* C54 TiGe2 (Fddd): r2SCAN+rVV10 B0 126 GPa